Simulation summary

With r²SCAN, we obtain for PdO2F [C2221, no. 20] (using the NiO2F cell parameters) a density of states within about 0.2 eV of the Fermi level of 0.364 states/eV per atom, a shear modulus (Hill average) of 41.75 GPa, a Young's modulus (Hill average) of 119.0 GPa, a Poisson's ratio (Hill average) of 0.425, a longitudinal speed of sound in a polycrystal of 6.751 km/s and a transverse speed of sound in a polycrystal of 2.442 km/s.

With r²SCAN, we obtain for CrTaNbN3 [P3m1] a density of states within about 0.2 eV of the Fermi level of 0.373 states/eV per atom, a spin polarisation near the Fermi level of -12.73 % and a largest spin moment on one atom of 2.342 μB.